{"compound": "polar orthorhombic (Pca21) HfO2 with Al on 6.25% of the cation sites and V on 6.25% of the cation sites", "system": "stress-free, one quasi-random Hf28Al2V2O64 cell, single domain, axis 1 the long one and 3 along the polarization as counted from fluorite", "method": "LDA", "remark": "not checked against measurements", "C11 [GPa]": 337, "C22 [GPa]": 392, "C33 [GPa]": 389, "C23 [GPa]": 132, "C13 [GPa]": 100, "C12 [GPa]": 136}
{"compound": "initially bare ZrO₂(1̄11) (monoclinic phase) + 5.3 HCl/nm² adsorbed", "system": "surface unit cell of 1.33 nm²", "method": "r2SCAN+rVV10", "remark": "a rebuilt layer, which a real surface needn't reach", "⟨q_Bader⟩, added Cl, CN_Zr = 1 [e]": -0.70, "r(Cl-Zr), average bond length for added Cl atoms bonded to 1 Zr [Å]": 2.556}
{"compound": "interstitial H in amorphous In2O3", "system": "180-atom sample no. 6, Fermi level at the conduction band minimum, against ½H2", "method": "r2SCAN", "remark": "a learned potential made the glass; not checked against measurements; the trap may ionise in a larger cell; includes a lasting rearrangement of the glass", "minimum formation energy across sites in the -1 charge state (O–H configuration with two electrons trapped nearby) [eV]": 0.82}
{"compound": "non-crystalline SiO₂ carrying 4.1 OH per nm² of surface", "system": "Cl atom (bonded to Nb; Cl-Nb 2.33 Å; one of 4 alike) of intact adsorbed NbCl5, adsorbate coverage of 0.69 per nm²", "method": "r2SCAN+rVV10", "remark": "one small patch, and a learned potential made the glass; the surface is metastable, as it has a lower form", "height z (z = 0 at the top heavy atom of the adsorbate-free surface) [Å]": 1.6}
{"compound": "non-crystalline HfO₂ with 6.7 surface OH groups per square nanometer", "system": "reaction [C4H10O3Si]H* + HfCp(NMe2)3 → [C4H10O3Si]Hf(C5H5)(NMe2)2* + HNMe2 (HfCp(NMe2)3 = (cyclopentadienyl)tris(dimethylamido)hafnium) at a full inhibitor layer of butyltrihydroxysilane (bound by Si(nBu)(OH)3 + OH* → SiC4H11O3* + H2O; 4.2 per nm²), less one molecule per cell,, 1.19 nm² surface unit cell", "method": "rev-vdW-DF2//r2SCAN+rVV10", "remark": "not checked against measurements; one patch of a glass that a learned potential made; the reference layer relaxed to a lower form; the separated products may be too high", "overall reaction energy, separated reactants to separated products [eV]": -1.21}
{"compound": "bare W(110)", "system": "ordered monolayer of the sulfonic acid C10H5F17O3S (R-SO3H → RSO3* + ½ H2, R = 1H,1H,2H,2H-perfluorodecyl), 2.83 molecules per nm², 1 per cell", "method": "optB88-vdW on rev-vdW-DF2 geometries", "remark": "not checked against measurements; noisy by about 0.05 eV", "work function Φ of the uncoated substrate [eV]": 5.08}
{"compound": "SiH2Cl2 adsorbed on Co/Si-terminated CoSi2(110)", "method": "r2SCAN+rVV10//rev-vdW-DF2", "remark": "the same calculation in rev-vdW-DF2 missed its lab check; some starts fell apart, so it may be short-lived", "surface binding energy of the adsorbate, Eb (negative if bound) [eV]": -0.48, "E_f [HCl(g)/SiH₄(g)/H₂(g) reference] [eV]": -2.14}
{"compound": "organosilicate glass (SiCOH) with two methyl groups to three Si (modelled as Si27C18O45H54)", "system": "reaction Si-O + NH3 → Si-NH2 + H-O of one molecule with one Si-O bond, at one 1.61 Å bond picked as typical, with the attacked Si bonded to 4 O, and the leaving O to 2 Si at an angle of 139° to the bond", "method": "r2SCAN on r2SCAN+rVV10 geometries", "remark": "not checked against measurements; the glass is a bond-switching model", "relative energy ΔE of the reactant complex (free gas + empty glass = 0) [eV]": 0.00}
{"compound": "(100) surface of β-ZrF₄", "system": "reaction Zr* + F* + HNMe2(g) → Zr(NMe2)* + HF(g) at a top Zr atom (originally bonded to 6 F), surface unit cell of 1.54 nm²", "method": "RPBE//r2SCAN+rVV10", "remark": "not checked against measurements", "reaction energy ΔE for taking up the ligand [eV]": 1.12}
{"compound": "*Al(CH₃CH(CH₂)CH₃)2(Me-amd) → *Al(CH₃CH(CH₂)CH₃)2 + *Me-amd over RhAl(110) (Al/Rh-terminated)", "system": "Me-amd: N,N'-dimethylacetamidinate", "method": "harmonic transition-state theory on r2SCAN+rVV10//rev-vdW-DF2", "remark": "the same calculation in rev-vdW-DF2 missed its lab check on barriers", "log10 of the rate constant of the forward reaction in s⁻¹ at 200 °C": 10.9, "log10 of the rate constant of the forward reaction in s⁻¹ at 300 °C": 11.3, "log10 of the rate constant of the forward reaction in s⁻¹ at 400 °C": 11.6, "log₁₀(k_−1/s⁻¹), reverse step, per site with θ = 1 for each reacting adsorbate, T = 300 °C": 7.9, "log10 of the reaction probability per gas-surface collision at 300 °C": 0.0}
{"compound": "Sn5 cluster on Ti(0001)", "system": "energetically best mounded or standing shape", "method": "PBEsol", "remark": "the program warned about an electronic state; the slab's magnetism may be an artefact", "minimum intra-cluster Sn-Sn bond length [Å]": 2.89, "shortest adsorbate–Ti(surface) distance [Å]": 2.59, "cluster-projected net spin moment, Hirshfeld scheme [μB]": 0.0, "cluster–substrate binding energy excluding the relaxation of the detached cluster (positive = bound) [eV]": 12.64}
{"compound": "aqueous wet-etch step in which water, with help from HF, breaks the Si-F bond of the fluorinated SiO₂ model cluster Si(OSiH₃)₃-F", "system": "3 extra explicit H2O, [etchant] = 1 M, associative pathway", "method": "PBE0-D3(BJ)/SMD//B3LYP-D4", "remark": "this method missed its lab check; the change with temperature is unreliable", "common logarithm of the transition-state theory (TST) rate per bond per second in 1 molar etchant at 80 °C": -1.4}
{"compound": "Zr₂Si", "space_group": "I4/mcm", "system": "Si excess of 0.2 at.%", "method": "r2SCAN + transition-state theory with r2SCAN vibrations", "remark": "this method missed its lab check on diffusion in compounds; a lower path may exist", "Ea(Si, ⊥ c, 300 °C) for net transport, non-tracer [eV]": 3.65, "log10 of the mass-transport (not tracer) diffusion coefficient of Si in cm²/s at 100 °C in the basal plane": -51.1, "log10 of the mass-transport (not tracer) diffusion coefficient of Si in cm²/s at 300 °C in the basal plane": -33.9, "log10 of the mass-transport (not tracer) diffusion coefficient of Si in cm²/s at 400 °C in the basal plane": -29.1, "D0,⟂c(Si), net-transport diffusion coefficient, not tracer [cm²/s]": 0.02, "activation volume for Si diffusion perpendicular to the c axis, net transport rather than tracer [atomic volumes]": 0.28}
{"compound": "reaction Ru(dmpd)2* + H* → Ru(dmpd)* + Hdmpd* on Ru(0001) precovered with 10.1 H per nm²", "system": "1.59 nm² cell, Hdmpd: 2,4-dimethyl-1,3-pentadiene, dmpd: 2,4-dimethylpentadienyl", "method": "harmonic transition-state theory on RPBE//rev-vdW-DF2", "remark": "the search may have missed a lower arrangement of the layer; the path may rise further; the barrier may be too low, as DFT didn't follow the whole path; a lower path may have been missed; only an estimate, as no saddle converged; may be too fast, as any rise to the separated fragments isn't counted", "log10 of the forward rate constant in s⁻¹ at 200 °C, per site at unit coverages": -0.7, "log10 of the forward rate constant in s⁻¹ at 300 °C, per site at unit coverages": 1.9, "log10 of the forward rate constant in s⁻¹ at 400 °C, per site at unit coverages": 3.7}
{"compound": "a-InGaZnO₄ model prepared by cooling at 3 K/ps", "system": "O atom (bonded to 2 Ga and 1 Zn at 1.80 to 2.00 Å), pristine structure from quench run 1", "method": "LAK on r2SCAN geometries", "remark": "such values missed their lab check; a learned potential made the glass", "¹⁷O QCC (C_Q) [MHz]": 4.45}
{"compound": "the reaction SiI2N(C(CH3)(NCH(CH3)2))(CH(CH3)2)* → SiIN(C(CH3)(NCH(CH3)2))(CH(CH3)2)* + I* on Ni/Si-terminated NiSi(111)", "method": "rev-vdW-DF2", "remark": "this method missed its lab check; the saddle has no imaginary mode on a rigid slab; close to its periodic image, so may depend on the cell's size", "energy barrier for the surface reaction from the adsorbed initial state [eV]": 0.10}
{"compound": "regular O atom near the a-SiO₂/a-InGaZnO₄ interface (model 2)", "system": "1.3 Å into the amorphous InGaZnO4 from interface 2, total charge +1, reaction: O-H → H on another O, sought towards the channel's middle", "method": "HSE06 + transition-state theory with a kT/h prefactor", "remark": "one path at one site in one model; not checked against measurements", "lg(kf/s⁻¹), ZPE-corrected, at 125 °C": -2.4, "lg(kf/s⁻¹), ZPE-corrected, at 400 °C": 4.1, "zero-point-corrected log10 of the reverse reaction rate in s⁻¹ at 125 °C": 10.6, "zero-point-corrected log10 of the reverse reaction rate in s⁻¹ at 400 °C": 11.8}
{"compound": "1,3-dimethylimidazol-2-ylidene adsorbed on TiN(111), with a full layer of O in the places of the next N, and H on one O in three", "system": "molecular adsorption, coverage 1.08 nm⁻²", "method": "r2SCAN+rVV10", "remark": "the search probably missed a loosely bound state; an idealized termination; at best metastable, as a reacted form is lower in r2SCAN+rVV10; a bond of the surface opens", "q_ads (Bader, net) [e]": 1.30, "ΔΦ_ads [eV]": -2.04}
{"compound": "NiAl", "space_group": "Pm3̄m", "system": "[11̄1]-oriented step edge on the (110) face, obtained from the unreconstructed stepped (5 4 1̄) surface with single-layer steps and 10.5 Å terraces", "method": "PBEsol", "remark": "such dipoles came out smaller than the few measured ones", "step-induced dipole moment μ per edge repeat (μ > 0 lowers the work function) [D]": 0.186}
{"compound": "F/Si(111) with one F atop every surface Si atom", "system": "recoil ejection of F from the surface, outward normal impulse on an outermost fluorine atom bound to 1 surface silicon atom, recoil energy 6.78 eV, one trajectory in a 1.15 nm² simulation cell at 0 K", "method": "r2SCAN molecular dynamics", "restoring force on the fluorine atom at t = 6.83 fs [eV/Å]": 4.33, "restoring force on the fluorine atom at t = 15.27 fs [eV/Å]": 3.20, "restoring force on the fluorine atom at t = 24.36 fs [eV/Å]": 2.01, "restoring force on the fluorine atom at t = 38.66 fs [eV/Å]": 1.00, "restoring force on the fluorine atom at t = 57.01 fs [eV/Å]": 0.35}
{"compound": "ordered Hf₀.₅Zr₀.₅O₂", "space_group": "P1̄", "system": "Pᵢ, chemically ordered alloy", "method": "DD-RSH-CAM", "remark": "a lower state may be missing; an unsure finite-size correction; this method missed its lab check", "(+5/+3) thermodynamic transition level above the valence band edge [eV]": 2.63, "(+5/+3) thermodynamic transition level below the conduction band edge [eV]": 3.89}
{"compound": "gas-phase dissociative ionization e⁻ + TiEtCl → TiEt + Cl⁺ + 2 e⁻", "method": "r2SCAN-D4//ωB97X-D3(BJ)", "remark": "not checked against measurements", "thermochemical onset at 0 K [eV]": 18.09}
{"compound": "antipolar orthorhombic (Pbca) Hf₀.₅Zr₀.₅O₂ co-doped with 12.5 cat.% Lu and 12.5 cat.% Ta", "system": "fully relaxed, single Hf₁₂Zr₁₂Lu₄Ta₄O₆₄ SQS", "method": "r2SCAN+rVV10", "mean Bader charge on Lu atoms [e]": 2.22, "mean Bader charge on Hf atoms [e]": 2.73, "mean Bader charge on Zr atoms [e]": 2.69, "mean Bader charge on Ta atoms [e]": 3.04, "mean Bader charge on O atoms [e]": -1.34}
{"compound": "Sn located at the Σ7 (321)[1̄11] symmetrical tilt grain boundary in body-centred cubic Mo", "system": "one impurity atom per 0.93 nm²", "method": "r2SCAN", "remark": "this method missed its lab check", "lowest segregation energy, referenced to a substitutional site in bulk Mo (negative values favour segregation) [eV]": -0.88}
{"compound": "non-crystalline Si₃N₄ functionalized with NH₂ at 4.3 groups/nm² and NH at 4.3 groups/nm²", "system": "surface N atom (bonded to 3 Si; 3.2 Å below the surface's top heavy atom)", "method": "HSE06 ΔSCF on r2SCAN+rVV10 geometries", "remark": "its lab check passed, but had no case like this; one small patch, and a learned potential made the glass; the surface is metastable, as it has a lower form", "N 1s core-electron binding energy (CEBE) relative to vacuum after calibration to a single measured line [eV]": 400.49}
{"compound": "Ba-deficient perovskite BaTiO₃ with 1 Ba-site vacancy and 2 Ba-site Y per 8 f.u.", "system": "most stable ordering identified (P4mm), optimized at zero stress", "method": "r2SCAN+rVV10", "remark": "not checked against measurements; functionals give different forms of the perovskite cell", "mean Ba–X distance (X = bonded atom) [Å]": 2.797, "minimum Ba bond distance d_min [Å]": 2.609, "effective coordination number of Ba": 11.0, "largest deviation of Ba from its ideal lattice site [Å]": 0.18, "mean Y–X distance (X = bonded atom) [Å]": 2.403, "minimum Y bond distance d_min [Å]": 2.331}
{"compound": "Al–I bond cleavage in Al(CH₃CH(CH₂)CH₃)I2* yielding Al(CH₃CH(CH₂)CH₃)I* and I* on the Al/Sc termination of Al₃Sc(111)", "method": "RPBE//rev-vdW-DF2", "remark": "this method puts whole depositions too far uphill", "ΔE of reaction with adsorbates at infinite separation [eV]": -0.24}
{"compound": "dissociative electron capture by gaseous RhOF to give RhF⁻ and atomic oxygen", "method": "PBE0-D3(BJ)//ωB97X-D3(BJ)", "remark": "not checked against measurements; a ground state's spin is unsure", "thermochemical onset at 0 K [eV]": 2.83}
{"compound": "transition state of the gas-phase reaction Ru(C2H5)Cp(CO)2 + SiH3OH → Ru(OSiH3)Cp(CO)2 + C2H6", "system": "singlet path; second reactant: a molecular model of a lone silanol, in its smallest model; surface modeled: silica", "method": "ωB97X-D3(BJ)", "breaking Ru–C bond length [Å]": 2.39, "Mayer bond order (MBO) of the Ru–C bond being broken": 0.55, "breaking H–O bond length [Å]": 1.14, "Mayer bond order (MBO) of the H–O bond being broken": 0.49, "forming Ru–O bond length [Å]": 2.17, "Mayer bond order of the forming Ru-O bond": 0.37}
{"compound": "dissociative electron attachment to gas-phase In(CF₃)₃ forming CF₃⁻ and In(CF₃)₂", "method": "B2GP-PLYP-D3(BJ)//ωB97X-D3(BJ)", "remark": "not checked against measurements", "thermochemical onset at 0 K [eV]": 0.72}
{"compound": "tetragonal (P4mm) PbTiO₃(001) sandwiched between SrO-terminated SrNbO₃(001) electrodes under short-circuit conditions", "system": "17 cation planes with TiO₂ outermost, SrNbO₃ (Pm-3m perovskite) strained to the film's in-plane cell, sharp-interface monodomain model", "method": "TASK on r2SCAN+rVV10 geometries", "remark": "the same calculation in HSE06 missed its lab check; sensitive to the k-mesh; carriers spilled into the film in r2SCAN+rVV10, so barriers and fields reflect a pinned band edge, not the interface", "n-type Schottky barrier with polarisation pointing away from the interface [eV]": 0.00, "electron SBH at the interface on the head side of the polarization vector [eV]": -0.50, "depth of the valence-band maximum below the electrode Fermi level (P away from the interface) [eV]": 2.42, "p-type Schottky barrier with polarisation pointing towards the interface [eV]": 2.91}
{"compound": "gas-phase electron-impact dissociative ionization e + Pd(PF₃)₃ → Pd(PF₃)₂⁺ + PF₃ + 2e", "method": "PBE0-D3(BJ)//ωB97X-D3(BJ)", "remark": "not checked against measurements", "thermochemical onset at 0 K [eV]": 9.42}